w-Al0.67Sc0.33N:La with La at 8.33% of cation sites ((0001) film at -1% biaxial strain, one quasi-random Al28Sc16La4N48 cell, single domain) was studied in r2SCAN+rVV10 (remark: this method missed its lab check), where its substrate-clamped piezoelectric constant d33,f in the out-of-plane direction equals 9.50 pm/V.

Within r2SCAN+rVV10, Pca2₁ HfO2 with 6.25% Ce on the cation sites ((001) film at -1% biaxial strain, one quasi-random Hf30Ce2O64 cell, single domain, axis 1 the long one and 3 along the polarization as counted from fluorite) (remark: not checked against measurements) is found to have a substrate-clamped piezoelectric constant d33,f in the out-of-plane direction of -2.93 pm/V.